With r²SCAN+rVV10 with HSE06 band edges, we obtain for Cmcm SrSn(010) on P3121 GaPO4(10-12) (remark: this method failed a lab check: a barrier's change between two metals on one substrate) a φBn of 2.91 eV and a φBp of 3.80 eV.